Calculated properties

gaseous AlCl3(CO) (name: carbonyltrichloroaluminium) was studied in binary-encounter-Bethe (BEB) theory on G0W0 levels//ωB97X-D3(BJ) (remark: this method missed its lab check), where its maximum total EI cross section equals 15.2 Å².
An O atom (neighbours Zn at 2.00 Å (which has 4 O), In at 2.14 Å (5 O), In at 2.19 Å (5 O), In at 2.23 Å (7 O)) in non-crystalline In-Zn oxide of metal composition In:Zn = 5:1 (defect-free, melt-quenched sample 3, broadened by 1 eV, energy scale aligned to the experimental peak of ZnO) was studied in r2SCAN with half a core hole (remark: such values missed their lab check; a learned potential made the glass), where its E_onset (O K-edge, σ = 0.25 Mb) equals 531.68 eV, its O K-edge absorption centroid position in the 528–548 eV window equals 538.51 eV, its O K-edge XAS peak position (1st of 4 peaks) equals 533.6 eV, its photon energy of O K-edge absorption peak 2 of 4 equals 535.9 eV, its hν at O K-edge XAS peak 3 of 4 equals 538.5 eV and its O K-edge XAS peak position (4th of 4 peaks) equals 546.4 eV.
Within r2SCAN+rVV10, a C atom (bonded to 3 H and Al) of intact adsorbed AlMe2(OiPr) on clean m-HfO2(-111) (coverage 0.76 × 10¹⁴ cm⁻²) is found to have a smallest bonded C–H distance of 1.09 Å, a longest C-H bond distance of 1.10 Å, a bonded C–Al distance of 1.95 Å and a z − z(top heavy atom of the adsorbate-free surface) of 2.9 Å.
[Pd(C2H3O2)2(H2O)2] in water (square planar, singlet, ligand bound by 2 carboxyl O; ligand, in any protonation state: acetate) was studied in ωB97M-V/SMD//B3LYP-D4 with no outer waters, where its HOMO level equals -10.135 eV, its LUMO level (possibly a diffuse orbital) equals -0.219 eV, its continuum-model energy of solvation equals -60.0 kJ mol⁻¹ and its dipole magnitude equals 0.27 D.
The etch step (*O)3SiF + HCl(g) + NH3(g) → (*O)2SiClF + *OH + NH3(g) (HCl breaking the Si-O back bond, with NH3 as the proton's relay) on amorphous SiO2 with 4.1 OH per nm² (at the Si that starts bonded to F at 1.58, O at 1.60, O at 1.61 and O at 1.63 Å, whose 1.63 Å bond breaks, 1.45 nm² cell) was studied in r2SCAN+rVV10 (remark: this method missed its lab check on barriers; a higher saddle may lie on the way; a proton is already shared or passed in the adsorbed state; one patch of a glass that a learned potential made; one site of one small amorphous model; the reference surface relaxed to a lower form; the saddle covers only a later part of the step; the surface is metastable, as it has a lower form), where its activation energy Ea with respect to the adsorbed reactant state equals 1.54 eV.
an interstitial Ga solute atom in hydrogenated amorphous silicon carbonitride SiCN:H (21% H) (in the 0 charge state, mean over the most stable site of each cell) was studied in DFT-r2SCAN (remark: the glass is a bond-switching model; the guest binds to a flaw of the glass in some cells), where its QB(Ga) equals 0.70 e.
Na on Ti's site in amorphous TiB2 (mean over sites) was studied in PBEsol on r2SCAN geometries (remark: not checked against measurements; a learned potential made the glass), where its substitution energy relative to bulk Na and bulk Ti equals 3.87 eV.
Within optB88-vdW//rev-vdW-DF2, CH3CH2I* decomposition to C2H5* + I* over Ru(0001) in the presence of coadsorbed ethylcyclopentadienyl (EtCp) at 1.9 nm⁻² (slab cell with a surface area of 1.59 nm²) (remark: not checked against measurements) is found to have a ΔE of reaction with adsorbates at infinite separation of -1.29 eV.